DFT results

Compound	Space group	Method	Remark	C44 [GPa]	ν_VRH	Longitudinal acoustic velocity (polycrystalline average) [km/s]	Transverse sound velocity vt of the polycrystalline aggregate [km/s]	Debye temperature derived from elastic moduli [K]
TaRuNiAl	#99	MACE-MPA-0 (machine-learned potential)	doubtful: it relaxed to a cell whose proportions differ from the given one's by over 8%	86.82	0.334	5.322	2.654	367.2